crystal; symmetry; theory; result
monoclinic Cs2TlVI6; C2/m, No. 12; r2SCAN+U+rVV10; "band centre from the valence band top (filled shells, V 3d) -1.60 eV; electrons per atom (filled shells, I 5p) 5.5; band centre from the valence band top (filled shells, I 5p) -1.38 eV"
triclinic C12H24Ca2N6NiO24; P-1, No. 2; r2SCAN+U+rVV10; "electrons per atom (filled shells, Ni 3d) 8.2; band centre from the valence band top (filled shells, Ni 3d) -2.26 eV; electrons per atom (filled shells, C 2p) 2.1; band centre from the valence band top (filled shells, C 2p) -5.58 eV; electrons per atom (filled shells, O 2p) 4.8; band centre from the valence band top (filled shells, O 2p) -3.83 eV"
orthorhombic Sc2Au8Al; Immm, No. 71; r²SCAN; "colour CIELAB (L*) 82; colour CIELAB (a*) -1; colour CIELAB (b*) 5; colour CIELAB (C*) 6"
monoclinic Fr2RaNb2O7; C2/m, No. 12; r²SCAN; "shear modulus 23.4 GPa; Young's modulus 58.5 GPa; Poisson ratio 0.25; density 7.55 g/cm³; hydrostatic bulk modulus 35.1 GPa; universal anisotropy index 3.4"
tetragonal CuHg2GaTe4; I-4, No. 82; r2SCAN+rVV10; bulk modulus 50 GPa
tetragonal Cs2CrCl2F4; I4/mmm, No. 139; r2SCAN+U+rVV10; "effective density of valence states at 300 K 3.4e+20 per cm³; distance to the next valence band of its spin 0.00 eV; distance to the valence top of the other spin 0.21 eV"
HfZrNi2Ge4; P4mm; r²SCAN; states at Fermi level with spin-orbit coupling 0.55 per eV per atom
triclinic AgAu3Zn; P-1, No. 2; r²SCAN; volume 17 Å³ per atom